DFT results

| compound | space group | theory | result |
|---|---|---|---|
| wurtzite-stannite CZTS | - | r²SCAN | number of electrons in occupied 5p states per Sn atom 2.0; number of electrons in occupied 3p states per S atom 4.9; occupied S 3p band centre relative to the VBM -4.21 eV |
| Cs2Sn2Ge2O7 | P-3m1 | r²SCAN | number of electrons in occupied 5p states per Cs atom 5.9; occupied Cs 5p band centre relative to the VBM -7.22 eV; number of electrons in occupied 5s states per Sn atom 1.5; occupied Sn 5s band centre relative to the VBM -3.78 eV; number of electrons in occupied 5p states per Sn atom 1.3; occupied Sn 5p band centre relative to the VBM -2.54 eV |
| Mg3Pd2Zn9 | Immm, no. 71 | r²SCAN | number of electrons in occupied 4d states per Pd atom 9.6; centre of gravity of the occupied Pd 4d states with respect to the Fermi energy -3.44 eV; number of electrons in occupied 3d states per Zn atom 10; centre of gravity of the occupied Zn 3d states with respect to the Fermi energy -7.73 eV |
| Cs3Ge2Br7 | I4/mmm, no. 139 | r²SCAN+rVV10 | number of electrons in occupied 5p states per Cs atom 6.0; occupied Cs 5p band centre relative to the VBM -8.47 eV; number of electrons in occupied 4s states per Ge atom 1.9; occupied Ge 4s band centre relative to the VBM -7.17 eV; number of electrons in occupied 4p states per Ge atom 1.7; number of electrons in occupied 4p states per Br atom 5.5 |
| Rb3K(CO3)2 | P-3m1 | r²SCAN | number of electrons in occupied 2p states per O atom 4.9; occupied O 2p band centre relative to the VBM -2.84 eV |
| Pd6GeBi | P4/mmm, no. 123 | r²SCAN | number of electrons in occupied 6s states per Bi atom 1.7; centre of gravity of the occupied Bi 6s states with respect to the Fermi energy -11.50 eV; number of electrons in occupied 6p states per Bi atom 2.9; centre of gravity of the occupied Bi 6p states with respect to the Fermi energy -4.81 eV |
| SrLa2Au | P4mm, no. 99 | r²SCAN | number of electrons in occupied 5d states per La atom 2.3; centre of gravity of the occupied La 5d states with respect to the Fermi energy -1.08 eV; number of electrons in occupied 4f states per La atom 0.1; centre of gravity of the occupied La 4f states with respect to the Fermi energy -1.09 eV; number of electrons in occupied 5d states per Au atom 9.7; centre of gravity of the occupied Au 5d states with respect to the Fermi energy -4.75 eV |
| SrGdAuTe2Se | Cmcm, no. 63 | r²SCAN+rVV10 | number of electrons in occupied 5d states per Gd atom 2.0; number of electrons in occupied 4f states per Gd atom 7.1; occupied Gd 4f band centre relative to the VBM -5.57 eV; number of electrons in occupied 5d states per Au atom 9.7; occupied Au 5d band centre relative to the VBM -4.21 eV; number of electrons in occupied 5s states per Te atom 1.8 |